DFT results

Task: estimate the MACE-MPA-0 (machine-learned potential) result for ordered In0.8Ga0.2P in I-4, #82 (-4.5% axial strain in the [100] direction).
Answer: lowest zone-center optical phonon frequency (negative if imaginary) 72.82 cm-1

Q: What does PBEsol give for Ta3W5N8 in C2/m?
A: The electronic density of states near the Fermi level (within about 0.4 eV) is 0.386 states/eV per atom, the modulus of rigidity (Hill average) is 201.3 GPa, the polycrystalline Young's modulus (Hill) is 515.1 GPa, the max. Γ phonon freq. (computed cell) is 625.0 cm-1, the VRH Poisson's ratio is 0.280 and the vL (polycrystal) is 6.397 km/s.

Q: What does r²SCAN give for CsYSe2 in P-3m1, #164?
A: The electron effective mass m* is 0.51 m_e.

Q: What does HSE06 give for Mg3HfTi2Ir3Ga3 in Imm2, #44?
A: The computed bandgap energy is 1.58 eV.

Q: What does HSE06 give for Zr3IrAu2Zn3 in P-62m, #189 (in the unit cell of Zr3IrNi2Zn3)?
A: The electronic density of states near the Fermi level (within about 0.2 eV) is 0.340 states/eV per atom.

Task: estimate the PET-OMat-S (machine-learned potential) result for MgPd5Se in P4/mmm, #123.
Answer: modulus of rigidity (Hill average) 44.49 GPa, polycrystalline Young's modulus (Hill) 119.1 GPa, C11 167.6 GPa, C12 102.5 GPa, C13 101.7 GPa and C33 160.5 GPa

Q: What does HSE06 give for SrZnAsH in P3m1, #156?
A: The a is 4.225 angstrom, the cell parameter along the c axis is 4.849 angstrom, the ρ_calc is 5.072 g/cm^3, the nearest-neighbor distance averaged over all atoms is 2.113 angstrom and the mean separation ⟨d⟩ between arsenic and its 3 closest neighbors is 2.500 angstrom.

Task: estimate the LDA result for ordered Mg0.5Hg0.5Se in I-42d, #122 (-1% axial strain in the [001] direction).
Answer: strain energy per atom 0.187 meV atom⁻¹ and axial stress under uniaxial loading (tensile positive) -0.208 GPa

Q: What does HSEsol give for Lu2ZnC in P63/mmc?
A: The electronic density of states near the Fermi level (within about 0.2 eV) is 0.819 states/eV per atom.

Task: estimate the r²SCAN result for Ta2AlCo5 in C222 (-1.2% uniaxial strain along [100]).
Answer: a 5.090 angstrom, unit cell dimension b 7.588 angstrom, cell parameter along the c axis 5.192 angstrom, ρ_calc 11.32 g/cm^3, nearest-neighbor distance averaged over all atoms 2.523 angstrom and shortest Al–neighbor distance in the first coordination shell 2.531 angstrom

Task: estimate the PBEsol result for CaPb2SnTe4 in P2/m, #10 (+2.4% [001] uniaxial strain, lateral dimensions fixed).
Answer: strain energy per atom 4.237 meV atom⁻¹ and axial stress under uniaxial loading (tensile positive) 1.698 GPa

Q: What does HSE06 give for ordered Hg0.25Zn0.75S0.25Se0.75 in Cm, #8?
A: The mean separation ⟨d⟩ between zinc and its 4 closest neighbors is 2.450 angstrom.

Task: estimate the HSE06 result for Ge3La2S6 in R3m, #160.
Answer: computed bandgap energy 0.00 eV

Q: What does HSE06 give for Na2Ga2O2SSe in Pm, #6 (ε_biax = -1% in the (001) plane)?
A: The computed bandgap energy is 3.52 eV.

Q: What does LDA give for TiRuRhMg in F-43m, #216?
A: The computed bandgap energy is 0.00 eV.

Q: What does r2SCAN+D3(BJ) give for ordered SnS0.5Te0.5Se in Cm, #8?
A: The ρ_calc is 4.462 g/cm^3, the nearest-neighbor distance averaged over all atoms is 2.529 angstrom, the a is 11.34 angstrom, the unit cell dimension b is 6.670 angstrom, the cell parameter along the c axis is 6.489 angstrom and the β (conventional cell) is 122.7 degrees.

Task: estimate the SCAN result for Pt6AuAs in Fm-3m, #225.
Answer: mean atomic volume 15.2 Å3/atom

Task: estimate the r2SCAN+D3(BJ) result for Ba5Sb4O15 in P-3m1, #164.
Answer: directional harmonic mean hole mass ⟨1/mh*⟩⁻¹ 1.452 m_e

Task: estimate the HSE06 result for Y2Ga2AlBAs6 in C2, #5.
Answer: enthalpy of formation -0.44 eV atom⁻¹

Q: What does r²SCAN give for ScPtPd2 in P4/mmm, #123?
A: The a is 3.984 angstrom, the cell parameter along the c axis is 3.956 angstrom, the ρ_calc is 11.98 g/cm^3, the nearest-neighbor distance averaged over all atoms is 2.807 angstrom, the shortest Sc–neighbor distance in the first coordination shell is 2.807 angstrom and the longest center-to-vertex distance in the Sc coordination polyhedron is 2.817 angstrom.

Q: What does PET-OMAD-S (machine-learned potential) give for In3AlP3Bi in R3m, #160?
A: The modulus of rigidity (Hill average) is 24.22 GPa, the polycrystalline Young's modulus (Hill) is 63.64 GPa, the C11 is 91.53 GPa, the C12 is 39.26 GPa, the C13 is 36.12 GPa and the C33 is 106.8 GPa.

Q: What does PET-OMat-S (machine-learned potential) give for ZrIn2Al in I4/mmm, #139?
A: The mean atomic volume is 21.0 Å3/atom.

Q: What does r²SCAN give for ZnPdAu6 in I4/mmm, #139 (in the unit cell of CdPdAu6) (remark: without LO-TO splitting)?
A: The highest optical phonon frequency at Γ is 159 cm-1.

Task: estimate the PBEsol result for Ti2CuPd5 in I4/mmm, #139 (-3.6% biaxial strain in (001), no Poisson relaxation) (remark: without LO-TO splitting).
Answer: highest optical phonon frequency at Γ 294 cm-1

Task: estimate the r2SCAN+rVV10 result for MoVTe4 in P-6m2, #187 (-4.5% axial strain in the [1-100] direction).
Answer: lowest zone-center optical phonon frequency (negative if imaginary) 21.78 cm-1

Task: estimate the PBEsol result for K2TiRuO6 in Fm-3m.
Answer: ρ(300 K) 18.1 uOhm cm

Q: What does r2SCANh give for Sb2Se2Te in R3m?
A: The computed bandgap energy is 0.74 eV.

Task: estimate the Stillinger-Weber (force field) result for ordered Hg0.2Cd0.8Se0.2Te0.8 in R3m, #160 (ε_biax = +1.5% in the (0001) plane).
Answer: lowest zone-center optical phonon frequency (negative if imaginary) 28.26 cm-1

Q: What does PET-OMat-S (machine-learned potential) give for ordered In0.75Ga0.25Sb in R3m, #160 (remark: metallic, and in good metals electrons carry most of the heat; the lattice part leaves out scattering by electrons, so may be too high)?
A: The lowest zone-center optical phonon frequency (negative if imaginary) is 21.74 cm-1, the lattice thermal conductivity at 300 K, averaged over x, y and z is 8.008 W/m-K, the lattice thermal conductivity perpendicular to the c axis at 300 K is 8.465 W/m-K and the average lattice thermal conductivity of the isotopically pure crystal at 300 K is 8.051 W/m-K.

Task: estimate the PET-OMAD-S (machine-learned potential) result for Ga2AlB3N2P4 in Cm, #8 (+1.5% biaxial strain in (001), no Poisson relaxation) (remark: without LO-TO splitting).
Answer: highest optical phonon frequency at Γ 874 cm-1

Q: What does PBEsol give for SrPtPdGa2 in I-4m2 (remark: doubtful)?
A: The basal-plane resistivity due to electron-phonon scattering at 300 K is 27.65 uOhm cm, the phonon-limited resistivity along the c axis at 300 K is 22.18 uOhm cm, the EPC constant λ is 0.426 and the electron MFP at 300 K is 6.888 nm.

Q: What does SevenNet-l3i5 (machine-learned potential) give for Ba3AlO4F in I4/mcm?
A: The mean atomic volume is 17.4 Å3/atom.